First-principles data

DFT (PBE) gives a sheet of VTe2 a density of states within about 0.2 eV of the Fermi level of 0.555 states/eV per atom, a spin polarisation near the Fermi level of 0.59 % and a largest spin moment on one atom of 1.129 μB.